First-principles data

We ran r²SCAN+rVV10 on Cs3F2I (space group Immm) and found that its electron effective mass along the b axis is 0.36 m_e, its electron effective mass along the a axis is 0.41 m_e and its electron effective mass m_e* along the c direction is 0.51 m_e.
We ran r²SCAN+U shifted to the HSE06 gap on SrCoF6 (space group C2/m) and found that its static index of refraction (electronic only) is 1.72, its high-frequency relative permittivity is 2.97, its RI at 589 nm is 1.77, its birefringence in the long-wavelength limit is 0.069, its birefringence at 589 nm is 0.077 and its V_d is 22.
When Al2CrLi2O8Sb (space group Cm) is calculated with hybrid DFT (HSE06), the calculated electronic band gap is 4.31 eV.
When hcp Pb (space group P6_3/mmc) is calculated with DFT (r2SCAN), the absorptive part of the interband relative permittivity at 3 eV is 9.6 and the absorptive part of the interband relative permittivity at 5 eV is 2.2.